(2×2)-O/Ru(0001) (0.25 ML, hcp hollow), surface Ru atom (bonded to 9 Ru, and to Cl of the adsorbate; 1.2 Å below the adsorbate-free surface's top heavy atom; one of 3 alike) beside reacted SiMe2Cl2 (split into C2H6ClSi (on O and Ru) and Cl (on Ru)), surface coverage 0.99 nm⁻² by r²SCAN ΔSCF on r²SCAN+rVV10 geometries (remark: its lab check passed, but had no case like this; other products may be lower) → core-level Ru 3d5/2 binding energy (from the Fermi level, calibrated to one measured line) 279.64 eV, core-level Ru 3d5/2 binding-energy shift (relative to the substrate's own line) -0.35 eV, initial-state part of the Ru 3d5/2 shift (relative to the substrate's own line) -0.29 eV, final-state (screening) part of the Ru 3d5/2 shift (relative to the substrate's own line) -0.06 eV